formula & symmetry & case & functional & remark & result \\
\hline
Cu$_3$VS$_2$Te$_2$ & Cmm2 & - & GGA-PBEsol & - & conduction-band effective mass 1.27 m0 \\
Al$_3$PAs$_2$ & P3m1 & -1% strain applied along the [1$\bar{1}$00] axis & GGA-PBEsol & - & softest optical mode frequency at q = 0 (negative if unstable) 64.07 1/cm; average κ$_L$ at 300 K 45.69 W/(m·K); κ$_L$ (⊥ c, 300 K) 50.56 W/(m·K); c-axis lattice thermal conductivity at 300 K 35.94 W/(m·K); average κ$_L$ at 300 K (isotopically pure) 45.69 W/(m·K) \\
VCuAl & I4mm & - & r²SCAN & - & V/N 13.1 Å³ per atom \\
Na2CdCl4 & Cmmm & - & r2SCAN+D3(BJ) & - & calculated electronic band gap 4.63 eV \\
antiperovskite Ca$_3$SnO & - & - & PET-OMat-S+D3(BJ) (machine-learned potential) & without LO-TO splitting & top zone-centre optical mode 303 1/cm \\
Ta$_2$PtPd & Cmmm & (001) biaxial strain, ε = +1.5% & BEEF-vdW & - & V/N 16.9 Å³ per atom \\
WRh$_7$ & Fm$\bar{3}$m & - & BLYP & - & mean density of states in a window of roughly ±0.2 eV centred on E$_F$ 1.127 states/eV per atom \\
La$_2$Pd$_2$PSbO$_2$ & P4mm & - & HSE & - & calculated electronic band gap 0.00 eV \\
Mo$_2$SbP & Pmn2$_1$ & - & PET-MAD-S 1.6 (machine-learned potential) & - & compression modulus 163 GPa \\
In$_2$Ga$_2$SbAs$_3$ & C2 & - & PET-MAD-S 1.6 (machine-learned potential) & - & compression modulus 54 GPa \\
La$_2$MgZnN & P4/mmm & - & SevenNet-l3i5 (machine-learned potential) & - & softest optical mode frequency at q = 0 (negative if unstable) 19.78 1/cm \\
Fe2InB2 & Cmmm & - & r2SCAN+rVV10 & not the ground state; doubtful: it includes the strain energy of another functional's geometry & E$_{form}$ -0.03 eV per atom \\
HfPd$_2$ & I4/mmm & - & HSE & - & mean density of states in a window of roughly ±0.2 eV centred on E$_F$ 0.474 states/eV per atom; Fermi velocity averaged over the Fermi surface 5.127 10⁵ m/s \\
Sc3RuGa3Ge2 & P-62m & - & HSE12s+SOC & - & mean density of states in a window of roughly ±0.2 eV centred on E$_F$ 0.198 states/eV per atom \\
Al3P2As & P3m1 & - & GGA-PBEsol & - & static refractive index n(0) averaged over directions 2.951; Δn (n$_e$ − n$_o$) -0.003 \\
Zn$_2$GeSiP$_4$ & I$\bar{4}$2m & - & HSE & - & V/N 19.5 Å³ per atom \\